P-4m2 InGaSb2(100) [zincblende (110)] on P21/c Pb2O3(100) by r²SCAN+rVV10 with HSE06 band edges → VBO (InGaSb2 − Pb2O3) 1.36 eV, CBO (InGaSb2 − Pb2O3) -0.519 eV
P6/mmm TaB2(0001) on I-42m Cu2ZnGeS4(001) by r²SCAN+rVV10 with HSE06 band edges (remark: this method failed a lab check: a barrier's change between two metals on one substrate) → E_c − E_F at the interface 0.834 eV, E_F − E_v at the interface 0.827 eV
orthorhombic ZrGe2(010)/hexagonal Ho(10-10) interface by r²SCAN+rVV10 → ideal work of separation (W_sep) 3.49 J/m², shortest film–substrate distance 2.83 angstrom, contact potential across the interface 1.50 eV
rhombohedral Sr2NBr(10-14)/tetragonal AgAlS2(101) interface by r²SCAN+rVV10 → ideal work of separation (W_sep) 0.892 J/m², shortest film–substrate distance 2.09 angstrom, interface dipole (ID) -1.43 eV
cubic Fe(110)/cubic TiC(100) interface, lattice match 2 by r²SCAN+rVV10 → ideal work of separation (W_sep) 3.58 J/m², shortest film–substrate distance 1.99 angstrom, contact potential across the interface 0.463 eV
GaAs/GaAs1−xPx (x = 0.4375) interface (substrate: GaAs(001)) by HSE06 with spin–orbit coupling → CBO (GaAs0.5625P0.4375 − GaAs) 0.246 eV, VBO (GaAs − GaAs0.5625P0.4375) 0.122 eV, calculated energy gap of GaAs 1.30 eV, calculated energy gap of GaAs0.5625P0.4375 1.67 eV
film of rock-salt HoAs(100) on orthorhombic Sc2Te3(001) by r²SCAN+rVV10 with HSE06 band edges (remark: this method failed a lab check: a barrier's change between two metals on one substrate; 4f levels left out) → E_c − E_F at the interface 0.186 eV, E_F − E_v at the interface 0.142 eV
R-3c Al2O3(0001) on Fm-3m Na2S(111) by r²SCAN+rVV10 → ideal work of separation (W_sep) 2.16 J/m², shortest film–substrate distance 2.28 angstrom, interface dipole (ID) 2.27 eV
monoclinic GeNbTe6 (C2/m) by r²SCAN+rVV10 → interfacial adhesion work W_adh with Al(111) at the r²SCAN+rVV10 level 0.57 J/m², excess energy per unit area of the interface with aluminum (111) at the r²SCAN+rVV10 level 0.72 J/m², adhesion-to-cohesion ratio for contact with aluminum (111) at the r²SCAN-rVV10 level 0.259
ZrSiTe/single-layer GaSe contact by r²SCAN+rVV10 → unrelaxed W_sep 0.237 J/m², height of the monolayer above the substrate surface 3.64 angstrom, WF of the contact 4.90 eV, ΔE_vac on adding the sheet -0.0358 eV
hexagonal Ti(0001)/InSe(0001) (P-6m2) interface by r²SCAN+rVV10 → shortest film–substrate distance 2.48 angstrom, interface dipole (ID) -0.704 eV
TiO2(101) (I4_1/amd)/rhombohedral RbErO2(10-14) heterointerface by r²SCAN+rVV10 with HSE06 band edges (remark: 4f levels left out) → VBO (TiO2 − RbErO2) -1.56 eV, CBO (TiO2 − RbErO2) -3.06 eV